Simulation summary

Compound; System; Functional; Remark; C_Q (e²qQ/h) of ¹⁷O [MHz]; η (EFG)
a-InGaZnO4 obtained at a quenching rate of 270 K ps⁻¹; "O atom (bonded to 1 Ga and 3 Zn; 3.47 Å from the defect) at interstitial H (charge -1; as a hydroxyl; nearest metals Zn at 2.4 Å, Ga at 2.4 Å, Ga at 2.5 Å, In at 2.7 Å and Zn at 2.7 Å)"; r²SCAN; "such values missed their lab check; a learned potential made the glass; the structure isn't a minimum in HSE06; it may ionize in a larger cell; metals trap two of the electrons, and in HSE06 such forms are almost never as stable as charge +1"; 2.08; 0.56